a fit to the RPA's screening (on r2SCAN's bands) predicts that HfLiON (I4₁md) has an inverse range of the screening of 1.41 Å⁻¹.
r2SCAN meta-GGA predicts that In₆HgCs (R3̄m) has a volume of 33.2 Å³/atom.
r2SCAN meta-GGA gives Fe4Ni3 (P-1) a largest atomic moment of 2.93 μB, a magnetisation of 1.98 T, a size of the spin polarisation at Fermi level of 60 % and a lead of parallel spins over the best other order of 52 meV per magnetic atom.
r2SCAN+rVV10 predicts that the TaBi₃O₇(101̄) surface (P1̄) has an ionization energy of 4.85 eV.
phonons alone in r2SCAN, at 300 K predicts that Ti₂CAs (P6₃/mmc) has a mean free path of electrons at 300 K in r2SCAN, with any correction for spin-orbit coupling of 3.3 nm and a phonon-limited resistivity at 300 K in r2SCAN, with any correction for spin-orbit coupling of 40.06 μΩ cm.
r2SCAN+rVV10 gives Sn4Se4Br (I4/m) a width of the clear window above the lowest plasmon of 0.00 eV, a width of the hyperbolic range of photon energy of 0.18 eV, a chroma C* of 3, a lightness L* of 76, a redness a* of -1 and a yellowness b* of -3.
AMSET (on r2SCAN's bands) gives BiMgO3 (R3) a mobility of electrons in the photodiode of 12.5 cm²/(V s) and a mobility of holes in the photodiode of 5.6 cm²/(V s).
G0W0@r2SCAN gives Ti2S (Pnnm) a lifetime of electrons at 2 eV by G0W0 of 5.7 fs, an inelastic mean free path of electrons at 2 eV by G0W0 of 0.9 nm, an inelastic mean free path of electrons at 5 eV by G0W0 of 0.3 nm, a lifetime of holes at 2 eV by G0W0 of 3.6 fs and an inelastic mean free path of holes at 2 eV by G0W0 of 0.5 nm.
r2SCAN meta-GGA gives CuBa₂GeSi₂ (Fmmm) a formation energy of -0.53 eV/atom.
r2SCAN meta-GGA gives Ni₆WNb (Pmm2) a root-mean-square Fermi velocity of 2.90 10⁵ m/s, a plasma frequency along a of 2.89 eV, a plasma frequency along b of 4.24 eV and a plasma frequency along c of 2.36 eV.
r2SCAN meta-GGA gives GdKTe₂ (R3̄m) a shear modulus of 19 GPa and a Young's modulus of 46 GPa.
Boltzmann equation in r2SCAN predicts that MoSc₃O₆ (Ia3̄) (temperature: 300) has a mean width of the phonons, as a share of their frequency, at 300 K by the Boltzmann equation in r2SCAN of 0.92 % and a share of the lattice thermal conductivity that is tunnelling between modes at 300 K by the Boltzmann equation in r2SCAN of 6.40 %.
rev-vdW-DF2 gives In₂Mg₂Se₅ (P3̄m1) a formation energy of -0.85 eV/atom.
r2SCAN meta-GGA gives Si₃As₂O₉ (P6₃/m) a density of 3.30 g/cm³, an energy above competing phases of 33 meV/atom and a cohesive energy of 5.60 eV/atom.
r2SCAN meta-GGA predicts that the Ni₃Co₅(110) surface (Cmmm) has a surface energy of 2.65 J/m2.
r2SCAN meta-GGA predicts that La₂BaTe₃ (P3̄m1) has a net magnetic moment of 0.00 μB/atom.
a learned potential, at 300 K with vibrations, on a structure that the potential relaxed and DFT didn't gives GaTi3N2 (P63/mmc) a volume at 300 K with vibrations by a learned potential of 11.80 Å³ per atom.
r2SCAN meta-GGA predicts that CdEr₄S₂ (Cmcm) has a formation energy of -1.42 eV/atom.
Boltzmann transport with scattering in proportion to the density of states (r2SCAN's bands fitted to HSE06's, with spin-orbit coupling) predicts that ScAuS₂ (R3̄m) (temperature: 900, bands: hse06, doping: 19) has a Seebeck coefficient with 10¹⁹ electrons per cm³ at 900 K, with scattering in proportion to the density of states of -479 μV/K and a Seebeck coefficient with 10¹⁹ holes per cm³ at 900 K, with scattering in proportion to the density of states of 285 μV/K.
r2SCAN meta-GGA gives Mg2ScCr3S8 (R-3m) a volume of 19.5 Å³/atom.
r2SCAN meta-GGA predicts that the Ti₃La₄O₁₂(0001) surface (R3̄) has a surface energy of 0.92 J/m2.
r2SCAN+rVV10 predicts that AuNb2Se6 (C2/m) has a bulk modulus of 39 GPa.
r2SCAN meta-GGA gives the CdGeAsP(100) surface (I2₁2₁2₁) a surface energy of 0.75 J/m2.
r2SCAN meta-GGA gives TaTi₄C₄ (I4/m) a redness a* less yellowness b* of -5.7.
TASK predicts that Ag2Ta4O11 (R-3c) has a calculated excess of the least direct gap over the band gap in TASK of 0.03 eV.
HSEsol predicts that TaZnO₃ (P3̄1m) has a formation energy of -2.32 eV/atom.
HSE06 hybrid DFT predicts that Cu₂AgPS₄ (I4̄2m) has a calculated least direct gap of 2.54 eV.
r2SCAN meta-GGA gives the Cd₂MgS₃(100) surface (Cmc2₁) a surface energy of 0.45 J/m2.
r2SCAN meta-GGA gives BaYCd4 (P6/mmm) a shear modulus of 19 GPa and a Young's modulus of 49 GPa.
r2SCAN+rVV10, from the optical spectrum predicts that La5Te5S2 (C2/m) has a plasma energy of the free electrons of 1.65 eV.
r2SCAN+rVV10 predicts that the (101) surface of SbTe3 (P4/mmm) has a surface energy of 0.29 J/m2.
r2SCAN meta-GGA gives CaLaCoNbO6 (Pc) a net magnetic moment of 0.00 μB/atom.